First-principles data

formula, symmetry, case, method, filled surface states above valence top [eV], empty surface states below conduction bottom [eV], tensile surface stress averaged over directions [N/m]
CdSiN₂(110) surface, I4̄2d, N termination above CdSi, DFT (r2SCAN), 0.20, 0.10, 0.5